Simulation summary

| compound | space group | functional | result |
|---|---|---|---|
| half-Heusler NiLuSb | F-43m | r²SCAN | single-axis rms displacement u<sub>rms</sub> (Lu, 298 K) 0.069 angstrom; single-axis rms displacement u<sub>rms</sub> (Ni, 298 K) 0.077 angstrom; single-axis rms displacement u<sub>rms</sub> (Sb, 298 K) 0.067 angstrom |
| AuK<sub>2</sub>AsS<sub>4</sub> | P2<sub>1</sub>/m | r2SCAN+rVV10 | single-axis rms displacement u<sub>rms</sub> (K, 298 K) 0.178 angstrom; single-axis rms displacement u<sub>rms</sub> (Au, 298 K) 0.160 angstrom; single-axis rms displacement u<sub>rms</sub> (As, 298 K) 0.126 angstrom; single-axis rms displacement u<sub>rms</sub> (S, 298 K) 0.167 angstrom |